Simulation summary

crystal  symmetry  case  functional  result
As₂FeHf₆  P6̄2m  -  PBEsol  V/N 18 Å^3/atom
CaLa₃Te₄  P6₃/mmc  -  HSE03  elastic stiffness constant C33 75.64 GPa; elastic stiffness constant C44 29.57 GPa; Poisson's ratio from the Hill-averaged bulk and shear moduli 0.333
RuTa₅  C2/m  -  PBEsol  V/N 17 Å^3/atom
Cu2GaAlTe4  I-4  Sn substituting for Al, 1 in 4  PBEsol  energy of substitution 1.3 eV